First-principles data

Task: estimate the r²SCAN+rVV10 result for a single Y adatom on Pt(100).
Answer: d_min(adatom–Pt) at the lowest-energy adsorption site 2.70 Å, adsorption height at the most stable site, measured from the clean surface's topmost atom 1.92 Å, Bader charge at the most stable site 1.71 e and magnitude of the adatom's Hirshfeld magnetic moment (spin only) at the lowest-energy site 0.00 Bohr magnetons